Task: estimate the ωB97X-D3(BJ) result for gaseous YI2⁺ (singlet, cation of: yttrium diiodide).
Answer: distance from the yttrium centre to a ligand iodine atom 2.653 angstrom and angle subtended at Y by two I atoms 114 degrees

Task: estimate the HSE06 result for Au on Zn's site in Zn2SnO4 (space group P4122) (on the 4c site with 4 O neighbours at a mean 1.99 Å).
Answer: full width at half maximum of the emission band at 300 K for hole capture at charge -1 0.55 eV

Q: What does r2SCAN give for a substitutional indium impurity next to a fluorine interstitial defect (In_{Si}–F_{i}) in c-Si (defect charge 0, near-Cs geometry, strictly C1)?
A: The bond length r(F–Si) at the defect centre (64-site cell, one-point Brillouin-zone sampling) is 1.655 angstrom and the net μ_spin is 0 μ_B.

Q: What does r²SCAN with spin–orbit coupling + Boltzmann transport with a constant mean free path give for perovskite LaPdO3 (geometry optimized at the r²SCAN level, axis convention c < a < b) (remark: the same calculation in r2SCAN missed its lab check; the mean Hall coefficient's sign depends on the scattering that is assumed; so anisotropic that a polycrystal's value can lie far from the mean)?
A: The ordinary R_H at 295 K (H ∥ a, low-field limit, negative if electron-like) is -2.09 ×10⁻¹⁰ m³/C, the normal Hall coefficient at 295 K (low field along b, negative for n-type conduction) is 2.02 ×10⁻¹⁰ m³/C, the ordinary Hall coefficient R_0 in the low-field limit (T = 295 K, H ∥ c, negative for electrons) is -1.71 ×10⁻¹⁰ m³/C and the orientation-averaged normal Hall coefficient at 295 K (low field, negative for n-type conduction) is -0.593 ×10⁻¹⁰ m³/C.